First-principles data

At the MACE-MPA-0+D3(BJ) (machine-learned potential) level, Ba2GeSiN4 [I-4, no. 82] shows an elastic tensor component C44 of 50.98 GPa, a Poisson's ratio (Hill) of 0.316, a speed of sound (longitudinal, polycrystalline) of 5.461 km s⁻¹, a polycrystalline transverse sound velocity of 2.831 km s⁻¹ and a Debye temperature Θ_D from the average sound velocity of 382.7 K.
According to r2SCAN+SOC, MgZr3 [Pmm2, no. 25] has a mean Fermi velocity ⟨v_F⟩ of 1.979 10⁵ m/s.
According to WC, LiCaAs [P-6m2, no. 187] has a computed lowest direct band-gap energy E_dir of 1.056 eV.
At the HSE06 level, MgCdZn2S4 [P-42m, no. 111] (under biaxial strain of +2% in the (001) plane) shows a relative change in the (001) interplanar spacing of -2.551 %.
At the PBEsol level, Ba6Sn2PbGe3 [C2, no. 5] shows a bulk elastic modulus of 32 GPa.
According to LDA, HfMo3Se2Te6 [P3m1] has an enthalpy of formation of -0.48 eV per atom.
According to optPBE-vdW, MgO [Fm-3m, no. 225] (+1% strain applied along the [001] axis) has an elastic strain energy of 0.636 meV atom⁻¹ and a longitudinal stress in uniaxial tension (+) or compression (−) of 2.286 GPa.
According to HSE06, Hf2ZrTiO8 [Cmm2, no. 35] (under biaxial strain of +2.4% in the (001) plane) has a computed lowest direct band-gap energy E_dir of 4.292 eV, an elastic strain energy of 15.58 meV atom⁻¹ and an average in-plane normal stress (+ tensile, − compressive) of 8.316 GPa.